1. gaseous Co(CO)(NO)(PH3), name: carbonyl(nitrosyl)(phosphine)cobalt: ωB97X-D3(BJ) net Hirshfeld charge on the Co atom 0.04 e, total Hirshfeld charge of the carbon monoxide ligand -0.04 e, Hirshfeld charge on the nitrosyl ligand -0.21 e, net charge on coordinated phosphine from Hirshfeld population analysis 0.21 e
2. layer of atomic H on the Ir(111) surface, 10.3 H atoms/nm²: rev-vdW-DF2 (remark: this method missed its lab check on pure metals) mean adsorption energy per H atom (H taken from gaseous ½ H2, negative if exothermic) -0.40 eV
3. O vacancy in a stack of amorphous HfO2 and amorphous SiO2 between TiN(001) electrodes with 1.7 more O per nm², 2.0 Å from the electrode's outer plane at interface 2 (with the amorphous SiO2), at a site bonded to 1 Si + 1 Ti, 8.6×10¹³ per cm²: LAK (remark: one site in one model) electrons donated by the defect to the electrode (Bader) 0.22
4. amorphous In-Ga oxide (In:Ga = 3:1), O atom (bonded to 3 In and 1 Ga; 2.70 Å from the defect) at an O vacancy holding one H (charge -1; as H on metal; the missing O was bonded to 3 In and 1 Ga; nearest metals Ga at 1.6 Å, In at 2.3 Å, In at 2.6 Å, In at 3.0 Å and In at 3.6 Å): HSE06 on r2SCAN geometries (remark: such values missed their lab check; a learned potential made the glass; it may ionize in a larger cell; metals trap two of the electrons, and in HSE06 such forms are almost never as stable as charge +1) oxygen-17 quadrupolar coupling C_Q 3.39 MHz
5. α-aluminum oxide (R-3c, rhombohedral), gallium on the aluminum site (GaAl), charge -1, spin 1/2, about C3 symmetry, nucleus: Al with 6 O at 1.85 to 1.99 Å, 4.92 Å from the atom with the most spin, mean of 3 alike: DD-PBE0 on HSE06 geometries (remark: this charge is never the stable one; the isotropic part lacks core polarization) isotropic ²⁷Al HFCC 4.59 MHz, ²⁷Al anisotropic hyperfine constant b (A∥ = a + 2b) 0.20 MHz
6. barium-doped Hf0.5Zr0.5O2 in the polar Pca2_1 phase, Ba on 3.12% of cation sites with compensating V_O on 1.56% of O sites, (001) film at +1% biaxial strain, one quasi-random Zr16Hf15BaO63 cell: r2SCAN+rVV10 (remark: not checked against measurements) mean static dielectric constant at fixed strain 24.5, εzz^S (static, z along the film normal) 25.8, mean electronic dielectric constant 4.87, static dielectric constant along the long a axis at fixed strain 21.4, low-frequency dielectric constant along [010], clamped cell 26.2, static relative permittivity εr along the polar c-axis at constant strain 25.8
7. rhodium metal, substitutional sulfur (SRh): DFT (PBEsol) (remark: this method missed its lab check) V_rel 1.4 Å^3, strain derivative of the formation energy under tensile biaxial strain in the (111) plane -39 meV/%, dE_f/dε for uniaxial stress ∥ [100] (ε > 0 in tension, min. over orientations) -28 meV/%, highest slope of formation energy vs. tensile strain among defect orientations, uniaxial stress along [100] -1 meV/%
8. solid C2H8GeO (SMILES CO[CH2][GeH3]), molecular crystal, space group Pna21, 8 formula units per primitive cell, hypothetical packing copied from the Si analogue: rev-vdW-DF2 D_calc 1.654 g/cc, shortest lattice parameter 4.523 Å, length of the second-longest crystallographic axis 7.240 Å, maximum cell length 29.615 Å
9. isolated neutral Mn–Ba diatomic system, lowest electronic state found, spin-unrestricted: scalar-relativistic MP2 (remark: less sure, as one determinant describes the pair poorly; unlike r2SCAN's) number of unpaired electrons (nα − nβ) at r = 2 Å 1
10. HBr-adsorbed bixbyite In2O3(111) (1.7 HBr/nm², initially bare), reaction HBr(g) → HBr(surface, split or whole), 1.78 nm² cell: rev-vdW-DF2//r2SCAN+rVV10 (remark: not checked against measurements) mean reaction energy between zero coverage and this coverage -2.52 eV, incremental reaction energy, averaged from 0.6 per nm² up to this coverage -2.46 eV
11. low-density a-InGaZnO4 (ρ = 5.53 g/cm³), In atom (bonded to 6 O; 3.34 Å from the defect) at an O vacancy (charge +2; the missing O was bonded to 2 In and 1 Ga; nearest metals In at 2.5 Å, Ga at 3.0 Å, In at 3.0 Å, Zn at 3.1 Å and In at 3.3 Å): HSE06 on r2SCAN geometries (remark: such values missed their lab check, which had only other elements; a learned potential made the glass) nuclear quadrupole interaction constant C_Q(¹¹⁵In) -132 MHz
12. gaseous Zn(iPrCp)2: PBE0-D3(BJ) shortest Zn–C bond distance between the central atom and a ligand 1.980 Å, longest Zn–C coordination distance at the Zn center 3.354 Å, IAO net atomic charge on the central zinc atom 1.46 e, QTAIM charge on the central Zn 0.96 e
13. bare ruthenium(0001), inhibitor layer of 1-hexyne (bound by BuCCH → C6H9* + ½ H2), 1.57 nm² cell: RPBE//r2SCAN+rVV10 (remark: r2SCAN+rVV10 missed its lab check on layers' densities and losses) differential reaction energy per molecule between coverages of 4.4 and 5.1 nm⁻² 0.24 eV, differential reaction energy per molecule between coverages of 5.1 and 5.7 nm⁻² 0.29 eV, differential reaction energy per molecule between coverages of 5.7 and 6.3 nm⁻² 1.18 eV, differential reaction energy per molecule between coverages of 6.3 and 7 nm⁻² 5.13 eV
14. amorphous WO3 with 4.1 OH/nm² (model of the native oxide on W), reaction O-H* + MoO2Cl2 → O-MoO2Cl* + HCl, 1.46 nm² cell: optB88-vdW//r2SCAN+rVV10 (remark: r2SCAN+rVV10 missed its lab check on barriers; a lower path may exist; one patch of a glass that a learned potential made; other bonds change too) activation barrier from the adsorbed state 0.48 eV, ETS − E(separated reactants) -0.28 eV
15. WCl6 adsorbed on the α-quartz SiO2 (0001) surface (9.7 geminal silanols nm⁻²), coverage 0.70 per nm², intact: r2SCAN+rVV10 energy cost of deforming the surface to its adsorbed geometry 0.01 eV, adsorbate deformation energy 0.00 eV, E_int between the deformed adsorbate and surface -0.45 eV, ΔEc,nl on adsorption (nonlocal dispersion term) -0.33 eV
16. gaseous SiMeBr2, name: dibromo(methyl)silicon: ωB97X-D3(BJ) net Hirshfeld charge on the Si atom 0.25 e, charge on the methyl ligand from Hirshfeld population analysis -0.04 e, net charge on each Br atom from Hirshfeld population analysis -0.10 e, Hirshfeld spin population ρ_spin(Si) 0.67, spin population on the CH₃ ligand from Hirshfeld analysis 0.10, Hirshfeld spin density on each bromine atom 0.12